Calculated properties

hybrid DFT (HSE06) predicts that an intermetallic Hf5In(10-10) slab (P-62m) (film thickness 14.1 Å) has a work function of 3.08 eV.
HISS gives an intermetallic Pt5Al(100) slab (C2/m) (film thickness 11.5 Å) a work function of 5.46 eV.
DFT (r2SCAN) predicts that the (11-20) surface of RbNiInCl6 (P312) (12.7 Å film) has an ionization energy of 7.02 eV.
hybrid DFT (HSE06) gives Au substituting for Cd (next to 4 S) in Mg2Cd3S4Te (I-4m2) (1 in 15) (remark: doubtful: the cell isn't fully relaxed) a calculated widest gap near the Fermi level of 1.506 eV, a calculated gap between filled and empty levels of 0.128 eV, a net spin moment of the cell of 1 μB and a largest spin moment on one atom of 0.330 μB.